When copper tantalum telluride [P-43m, No. 215] (temperature: 300, bands: hse06, carriers: electrons, doping: 19) is calculated with AMSET without the carriers' screening of phonons (r²SCAN's bands fitted to HSE06's, with spin-orbit coupling), the Fröhlich scattering fraction for electrons in the impurity-free crystal at 300 K is 74 %, the intrinsic electron–polar-phonon scattering rate at 300 K is 12.9 per ps and the Seebeck coefficient calculated with AMSET at 300 K and an electron concentration of 10¹⁹ cm⁻³ is -463 uV/K. We ran r²SCAN+rVV10 on F6 Pb2 Sn1 [Pcc2, No. 27] and found that its wavenumber of the lowest optical phonon at the Γ point is 22 cm⁻¹, its ω_max(Γ) with LO–TO splitting is 440 cm⁻¹ and its minimum eigenvalue of the static dielectric tensor is 14.98. When RbNaMg2F6 [P4mm] is calculated with PBE0, the cell volume per atom is 13 Å3/atom. We ran r²SCAN+rVV10 on Ag2 Ba1 Te2 [P-3m1, No. 164] and found that its cell volume per atom is 31 Å3/atom. When Rh2 Ru1 Ta1 [P4/mmm, No. 123] is calculated with r²SCAN, the magnetic moment per atom is 0.0 μ_B/atom. When Cl12 Sr1 Ta2 [I41/a, No. 88] (ISPIN = 1) is calculated with r²SCAN+rVV10, the calculated energy gap is 2.7 eV. When Ag2 Br4 Sr1 [I4/mmm, No. 139] is calculated with r²SCAN (remark: without LO-TO splitting), the ω_max(Γ) is 179 cm⁻¹. We ran the Bethe-Salpeter equation (on r²SCAN's bands, from G0W0's gap) on cesium metaarsenite [Cc, No. 9] (gap: G0W0) and found that its calculated first bright exciton energy (based on the G0W0 gap) is 4.42 eV. We ran r²SCAN+rVV10 on KMgBr2Cl [Cmcm] and found that its low-frequency dielectric constant is 7. We ran HSE06 on lithium astatide [Fm-3m, No. 225] and found that its calculated energy gap is 3.7 eV. When Ba2 H3 N1 O6 [P-62m, No. 189] is calculated with r²SCAN+rVV10, the low-frequency dielectric constant is 8. When LaB2N [Cmmm] is calculated with r²SCAN, the ΔEf is -1.0 eV per atom. When sodium hexathiohypodiphosphate [C2/m, No. 12] is calculated with r²SCAN+rVV10, the maximum zone-center phonon frequency without the nonanalytic correction is 573 cm⁻¹, the position of the strongest Raman peak between 120 and 400 cm⁻¹ is 377 cm⁻¹, the Raman scattering efficiency of the strongest peak in the 120–400 cm⁻¹ range is 413.0 10⁻⁹ per cm and steradian, the total Raman efficiency S_tot in the 120–400 cm⁻¹ window without LO lines is 949.5 10⁻⁹ per cm and steradian and the integrated intensity of the strongest Raman peak between 120 and 400 cm⁻¹ relative to the whole spectrum is 36 %. We ran r²SCAN on ScRhPd2H2 [C2] and found that its ΔEf is -0.6 eV per atom. We ran r²SCAN on Pb2GaNbO6 [Cmc21] (no spin) and found that its ΔEf is -2.0 eV per atom. When Ti2GaN [P63/mmc] is calculated with phonons alone in PBEsol, at 300 K, the electron mean free path λ (300 K) is 8.7 nm. When Ca2 H7 Rh1 [Fm-3m, No. 225] is calculated with r²SCAN, the cell volume per atom is 10 Å3/atom. We ran r²SCAN on Cu1 Li1 S2 Zn1 [P3m1, No. 156] and found that its ΔEf is -0.9 eV per atom. We ran HSE06 with spin-orbit coupling on Ba1 Ge2 I4 [P-3m1, No. 164] and found that its energy gap Eg from HSE06 with spin-orbit interaction is 0.33 eV and its HSE06 topological band gap is 0.33 eV. When ScZr2Se3 [P-3m1] is calculated with r²SCAN, the magnetic moment per atom is 0.0 μ_B/atom. When P2 Pt1 Si2 [P21, No. 4] is calculated with r²SCAN, the calculated energy gap is 0.0 eV. When Br3 Cl1 F2 Rb2 [P4/nmm, No. 129] is calculated with r²SCAN, the cell volume per atom is 29 Å3/atom. When Li2HgOBr2 [Cmc21] is calculated with r²SCAN+rVV10, the wavenumber of the lowest optical phonon at the Γ point is 43 cm⁻¹, the ω_max(Γ) with LO–TO splitting is 626 cm⁻¹ and the average polar-mode frequency ⟨ω⟩ is 68 cm⁻¹. When In1 Li2 Tl2 [I4/mmm, No. 139] is calculated with r²SCAN, the ΔEf is -0.2 eV per atom. When PbSe [Cmcm] is calculated with HSE06, the calculated energy gap is 1.3 eV. As measured, PbSe (phase not stated) has a band gap of 0.26 eV (direct, at L point). When Ag1 Ba1 F1 Te1 [P4/nmm, No. 129] is calculated with r²SCAN+rVV10, the mass per unit volume is 6.65 g/cm3, the decomposition energy (negative if stable) is -57 meV/atom and the cohesive energy Ec is 4.41 eV per atom. When Al1 Ca1 Mg1 [P-62m, No. 189] is calculated with r²SCAN, the mass per unit volume is 1.96 g/cm3, the decomposition energy (negative if stable) is 72 meV/atom, the cohesive energy Ec is 2.64 eV per atom and the total density of states (TDOS) at EF is 0.64 per eV per atom. When cesium ditungstate [P21/c, No. 14] is calculated with r²SCAN (remark: without LO-TO splitting), the ω_max(Γ) is 963 cm⁻¹. When Ba1 Cd2 Pb2 [I4/mmm, No. 139] is calculated with r²SCAN, for the best-conducting or the mean polarisation, the lowest plasmon energy (best-conducting or mean polarization) is 9.34 eV. When Cs2TlAs5S9 [P1] is calculated with r²SCAN, the mass per unit volume is 3.55 g/cm3, the decomposition energy (negative if stable) is 66 meV/atom and the cohesive energy Ec is 3.06 eV per atom. When Fe1 Si2 Y1 [P21/m, No. 11] is calculated with r²SCAN, the site magnetic moment (max.) is 0.53 μB, the saturation magnetic polarisation Js is 0.00 T, the spin polarization ratio at the Fermi energy (absolute value) is 0.0 % and the ferromagnetic stabilization energy relative to the lowest competing magnetic order is -401 meV per magnetic atom. We ran r²SCAN on Au1 Ca3 [Pnma, No. 62] and found that its mass per unit volume is 4.00 g/cm3, its decomposition energy (negative if stable) is 1 meV/atom, its cohesive energy Ec is 2.92 eV per atom and its total density of states (TDOS) at EF is 0.87 per eV per atom.